Relaxed structures from a DFT study of CH2CH adsorbed on Al/Cu-terminated θ-CuAl2(101)

They can include metastable forms and reference structures, such as a clean host or a free molecule. Learned potentials proposed many of the starting structures, and made any amorphous part.

A slab (Al48C2Cu24H3), relaxed in rev-vdW-DF2 with the first 30 atoms held:
77
Lattice="12.0884 0 0 -3.0221 11.6434 0 0 0 22.5" pbc="T T F"
Al 3.979 2.763 6
Al 10.023 2.763 6
Al 0.957 6.644 6
Al 7.001 6.644 6
Al -2.065 10.525 6
Al 3.979 10.525 6
Cu 0 1.254 6.348
Cu 6.044 1.254 6.348
Cu 3.022 5.135 6.348
Cu 9.066 5.135 6.348
Cu 0 9.016 6.348
Cu 6.044 9.016 6.348
Al 0.957 3.626 6.696
Al 7.001 3.626 6.696
Al 3.979 7.507 6.696
Al 10.023 7.507 6.696
Al 0.957 11.388 6.696
Al 7.001 11.388 6.696
Al 2.065 1.235 7.896
Al 8.11 1.235 7.896
Al -0.957 5.116 7.896
Al 5.088 5.116 7.896
Al 2.065 8.997 7.896
Al 8.11 8.997 7.896
Cu 3.022 3.607 8.244
Cu 9.066 3.607 8.244
Cu 0 7.488 8.244
Cu 6.044 7.488 8.244
Cu 3.022 11.369 8.244
Cu 9.066 11.369 8.244
Al 5.066 2.076 8.593
Al 11.125 2.092 8.595
Al 2.055 5.954 8.591
Al 8.111 5.975 8.593
Al -0.998 9.836 8.585
Al 5.084 9.843 8.615
Al 7.003 3.577 9.745
Al 7.004 11.371 9.726
Al 0.982 3.557 9.761
Al 3.99 7.441 9.763
Al 10.032 7.452 9.823
Al 0.964 11.32 9.75
Cu 3.005 2.033 10.143
Cu 9.043 2.059 10.123
Cu -0.003 5.906 10.133
Cu 6.031 5.932 10.146
Cu 3.015 9.805 10.147
Cu 9.027 9.802 10.193
Al 0.946 0.483 10.519
Al 6.975 0.527 10.486
Al 10.071 4.346 10.48
Al 3.976 4.374 10.505
Al 1.003 8.222 10.499
Al 7.024 8.266 10.509
Al -0.94 9.755 11.544
Al 8.104 5.84 11.575
Al 5.026 2.012 11.666
Al 11.044 1.961 11.701
Al 2.014 5.866 11.658
Al 5.044 9.793 11.671
Cu 3.053 0.413 12.03
Cu 8.986 0.494 12.006
Cu 0.043 4.253 12.029
Cu 6.059 4.325 12.027
Cu 3.056 8.19 12.038
Cu 9.149 8.142 12.148
Al 7.695 2.566 12.344
Al 4.66 6.376 12.347
Al 1.687 10.285 12.343
Al 7.692 10.528 12.288
Al 1.66 2.47 12.356
Al -1.308 6.306 12.353
C 8.617 9.548 13.726
H 7.25 7.886 13.951
C 8.236 8.304 14.182
H -2.545 9.962 14.152
H 8.806 7.766 14.946

A slab (Al48C2Cu24H3), relaxed in rev-vdW-DF2 with the first 30 atoms held:
77
Lattice="12.0884 0 0 -3.0221 11.6434 0 0 0 22.5" pbc="T T F"
Al 3.979 2.763 6
Al 10.023 2.763 6
Al 0.957 6.644 6
Al 7.001 6.644 6
Al -2.065 10.525 6
Al 3.979 10.525 6
Cu 0 1.254 6.348
Cu 6.044 1.254 6.348
Cu 3.022 5.135 6.348
Cu 9.066 5.135 6.348
Cu 0 9.016 6.348
Cu 6.044 9.016 6.348
Al 0.957 3.626 6.696
Al 7.001 3.626 6.696
Al 3.979 7.507 6.696
Al 10.023 7.507 6.696
Al 0.957 11.388 6.696
Al 7.001 11.388 6.696
Al 2.065 1.235 7.896
Al 8.11 1.235 7.896
Al -0.957 5.116 7.896
Al 5.088 5.116 7.896
Al 2.065 8.997 7.896
Al 8.11 8.997 7.896
Cu 3.022 3.607 8.244
Cu 9.066 3.607 8.244
Cu 0 7.488 8.244
Cu 6.044 7.488 8.244
Cu 3.022 11.369 8.244
Cu 9.066 11.369 8.244
Al 5.04 2.072 8.575
Al 11.126 2.083 8.606
Al 2.055 5.972 8.591
Al 8.09 5.96 8.591
Al 5.074 9.835 8.591
Al -0.948 9.857 8.599
Al 0.962 3.598 9.73
Al 7.005 3.558 9.739
Al 10.031 7.452 9.748
Al 4.002 7.436 9.758
Al 0.975 11.335 9.83
Al 7.014 11.318 9.758
Cu 9.053 2.038 10.139
Cu -0.02 5.93 10.126
Cu 6.027 5.913 10.141
Cu 3.016 9.782 10.136
Cu 9.057 9.805 10.142
Cu 2.981 2.044 10.203
Al 7.052 0.448 10.496
Al 0.995 0.479 10.522
Al 3.959 4.366 10.525
Al 10.006 4.399 10.485
Al 1.001 8.22 10.475
Al 7.003 8.252 10.504
Al 5.121 2.005 11.485
Al 11.075 2.013 11.63
Al -0.973 9.708 11.603
Al 1.981 5.838 11.703
Al 8.054 5.884 11.656
Al 5.037 9.74 11.659
Cu 9.098 0.417 12.033
Cu 6.08 4.295 12.024
Cu -0.06 4.352 12.005
Cu 3.066 8.13 12.029
Cu 9.08 8.193 12.027
Cu 3.12 0.366 12.156
Al 7.728 2.513 12.335
Al 1.61 2.662 12.296
Al 4.679 6.347 12.349
Al -1.371 6.425 12.343
Al 7.695 10.259 12.344
Al 1.687 10.149 12.355
C 2.134 1.44 13.76
H 4.221 1.922 14.074
H 1.341 0.795 14.166
C 3.391 1.234 14.271
H 3.591 0.484 15.044

A slab (Al48C2Cu24H3), relaxed in rev-vdW-DF2 with the first 30 atoms held:
77
Lattice="12.0884 0 0 -3.0221 11.6434 0 0 0 22.5" pbc="T T F"
Al 3.979 2.763 6
Al 10.023 2.763 6
Al 0.957 6.644 6
Al 7.001 6.644 6
Al -2.065 10.525 6
Al 3.979 10.525 6
Cu 0 1.254 6.348
Cu 6.044 1.254 6.348
Cu 3.022 5.135 6.348
Cu 9.066 5.135 6.348
Cu 0 9.016 6.348
Cu 6.044 9.016 6.348
Al 0.957 3.626 6.696
Al 7.001 3.626 6.696
Al 3.979 7.507 6.696
Al 10.023 7.507 6.696
Al 0.957 11.388 6.696
Al 7.001 11.388 6.696
Al 2.065 1.235 7.896
Al 8.11 1.235 7.896
Al -0.957 5.116 7.896
Al 5.088 5.116 7.896
Al 2.065 8.997 7.896
Al 8.11 8.997 7.896
Cu 3.022 3.607 8.244
Cu 9.066 3.607 8.244
Cu 0 7.488 8.244
Cu 6.044 7.488 8.244
Cu 3.022 11.369 8.244
Cu 9.066 11.369 8.244
Al 5.068 2.079 8.591
Al 11.121 2.091 8.591
Al 2.051 5.954 8.591
Al 8.119 5.976 8.6
Al -1.004 9.834 8.575
Al 5.082 9.845 8.606
Al 7.009 3.571 9.747
Al 0.96 11.321 9.739
Al 7.006 11.361 9.729
Al 0.979 3.555 9.759
Al 3.991 7.437 9.758
Al 10.041 7.454 9.831
Cu 3.005 2.032 10.141
Cu 9.046 2.05 10.126
Cu -0.006 5.902 10.136
Cu 6.035 5.925 10.142
Cu 3.009 9.8 10.139
Cu 9.025 9.806 10.203
Al 0.937 0.485 10.526
Al 6.983 0.518 10.485
Al 10.067 4.34 10.475
Al 3.981 4.371 10.504
Al 1.007 8.211 10.496
Al 7.039 8.242 10.522
Al -0.924 9.768 11.487
Al 8.093 5.827 11.603
Al 5.032 9.776 11.63
Al 5.031 2.003 11.656
Al 11.047 1.958 11.703
Al 2.015 5.859 11.66
Cu 3.058 0.414 12.024
Cu 9.006 0.472 12.004
Cu 0.043 4.25 12.029
Cu 6.057 4.312 12.027
Cu 3.053 8.18 12.032
Cu 9.163 8.129 12.158
Al 1.657 2.467 12.349
Al 7.696 2.545 12.342
Al 4.672 6.378 12.344
Al 1.684 10.275 12.335
Al 7.656 10.428 12.296
Al -1.335 6.269 12.356
C 8.17 9.203 13.76
H -1.83 9.674 14.087
H 7.372 8.561 14.161
C 9.423 8.991 14.279
H 9.614 8.239 15.053

A slab (Al48C2Cu24H3), relaxed in rev-vdW-DF2 with the first 30 atoms held:
77
Lattice="12.0884 0 0 -3.0221 11.6434 0 0 0 22.5" pbc="T T F"
Al 3.979 2.763 6
Al 10.023 2.763 6
Al 0.957 6.644 6
Al 7.001 6.644 6
Al -2.065 10.525 6
Al 3.979 10.525 6
Cu 0 1.254 6.348
Cu 6.044 1.254 6.348
Cu 3.022 5.135 6.348
Cu 9.066 5.135 6.348
Cu 0 9.016 6.348
Cu 6.044 9.016 6.348
Al 0.957 3.626 6.696
Al 7.001 3.626 6.696
Al 3.979 7.507 6.696
Al 10.023 7.507 6.696
Al 0.957 11.388 6.696
Al 7.001 11.388 6.696
Al 2.065 1.235 7.896
Al 8.11 1.235 7.896
Al -0.957 5.116 7.896
Al 5.088 5.116 7.896
Al 2.065 8.997 7.896
Al 8.11 8.997 7.896
Cu 3.022 3.607 8.244
Cu 9.066 3.607 8.244
Cu 0 7.488 8.244
Cu 6.044 7.488 8.244
Cu 3.022 11.369 8.244
Cu 9.066 11.369 8.244
Al 5.037 2.073 8.587
Al 11.149 2.093 8.636
Al 2.044 5.964 8.59
Al 8.081 5.957 8.578
Al -0.991 9.834 8.574
Al 5.064 9.842 8.59
Al 6.999 3.554 9.741
Al 3.992 7.458 9.735
Al 10.027 7.453 9.737
Al 0.956 11.314 9.72
Al 0.997 3.609 9.806
Al 7.002 11.327 9.753
Cu 9.044 2.041 10.147
Cu 6.021 5.909 10.122
Cu 2.991 9.788 10.145
Cu 9.028 9.792 10.139
Cu 2.977 2.066 10.19
Cu 0.001 5.926 10.182
Al 0.964 0.443 10.476
Al 7.016 0.468 10.491
Al 3.901 4.442 10.513
Al 9.984 4.389 10.49
Al 0.985 8.194 10.545
Al 6.97 8.264 10.493
Al 5.054 1.96 11.571
Al 8.011 5.889 11.65
Al -1.009 9.706 11.61
Al 11.038 1.961 11.677
Al 5.026 9.751 11.662
Al 1.996 5.872 11.913
Cu 3.037 0.357 11.971
Cu 9.057 0.412 12.034
Cu -0.105 4.288 12.042
Cu 6.029 4.286 12.009
Cu 3.05 8.18 12.043
Cu 9.027 8.201 12.021
Al 1.553 2.407 12.324
Al 7.674 2.495 12.338
Al -1.451 6.426 12.296
Al 4.759 6.459 12.297
Al 1.654 10.249 12.336
Al 7.686 10.287 12.343
C 1.509 4.644 13.448
H 3.426 3.579 13.46
C 2.39 3.56 13.839
H 0.785 4.907 14.235
H 2.323 3.168 14.861

A slab (Al48C2Cu24H3), relaxed in rev-vdW-DF2 with the first 30 atoms held:
77
Lattice="12.0884 0 0 -3.0221 11.6434 0 0 0 22.5" pbc="T T F"
Al 3.979 2.763 6
Al 10.023 2.763 6
Al 0.957 6.644 6
Al 7.001 6.644 6
Al -2.065 10.525 6
Al 3.979 10.525 6
Cu 0 1.254 6.348
Cu 6.044 1.254 6.348
Cu 3.022 5.135 6.348
Cu 9.066 5.135 6.348
Cu 0 9.016 6.348
Cu 6.044 9.016 6.348
Al 0.957 3.626 6.696
Al 7.001 3.626 6.696
Al 3.979 7.507 6.696
Al 10.023 7.507 6.696
Al 0.957 11.388 6.696
Al 7.001 11.388 6.696
Al 2.065 1.235 7.896
Al 8.11 1.235 7.896
Al -0.957 5.116 7.896
Al 5.088 5.116 7.896
Al 2.065 8.997 7.896
Al 8.11 8.997 7.896
Cu 3.022 3.607 8.244
Cu 9.066 3.607 8.244
Cu 0 7.488 8.244
Cu 6.044 7.488 8.244
Cu 3.022 11.369 8.244
Cu 9.066 11.369 8.244
Al 5.068 2.089 8.586
Al 11.104 2.065 8.574
Al 2.032 5.955 8.596
Al 8.112 5.986 8.584
Al 5.06 9.841 8.574
Al -0.977 9.852 8.557
Al 0.974 3.545 9.725
Al 3.981 7.443 9.747
Al 0.973 11.335 9.742
Al 6.99 11.327 9.727
Al 7.015 3.566 9.757
Al 10.04 7.471 9.807
Cu 3.013 2.039 10.135
Cu 9.044 2.022 10.147
Cu 6.007 5.922 10.13
Cu 3.018 9.8 10.144
Cu -0.025 5.922 10.178
Cu 9.049 9.81 10.165
Al 0.958 0.515 10.487
Al 6.994 0.493 10.5
Al 10.096 4.264 10.466
Al 3.978 4.37 10.503
Al 0.99 8.23 10.505
Al 7.029 8.252 10.528
Al 8.051 5.825 11.504
Al -0.919 9.837 11.475
Al 5.052 9.755 11.638
Al 11.076 1.929 11.685
Al 5.034 2.001 11.656
Al 2.014 5.854 11.661
Cu 3.071 0.434 12.026
Cu 9.036 0.432 12.041
Cu 0.066 4.207 11.983
Cu 6.056 4.301 12.023
Cu 3.049 8.175 12.027
Cu 9.11 8.292 12.107
Al -1.421 6.148 12.282
Al 4.67 6.374 12.34
Al 1.684 10.281 12.324
Al 7.705 10.376 12.296
Al 1.688 2.471 12.359
Al 7.675 2.5 12.353
C -1.716 7.525 13.662
H -0.859 8.17 13.909
H 8.31 7.186 14.266
C 9.172 7.859 14.269
H 9.105 8.698 14.969
